Computed values

According to r²SCAN, trigonal VWSi<sub>2</sub>C<sub>4</sub> in No. 156 has a volume of 11.1 Å³/atom.
According to PET-OMat-S (machine-learned potential), orthorhombic Cu<sub>2</sub>CdGeSe<sub>2</sub>Te<sub>2</sub> in No. 42 has a volume of 26.6 Å³/atom.